First-principles data

Ag2HgGeS3Te (space group Cm) (+3% biaxial strain in the (001) plane, other dimensions held) was studied in HSE, where its calculated minimum vertical band gap equals 0.838 eV, its elastic strain energy equals 12.99 meV atom⁻¹ and its average in-plane stress (σ<sub>xx</sub> + σ<sub>yy</sub>)/2 (tensile > 0) equals 2.656 GPa.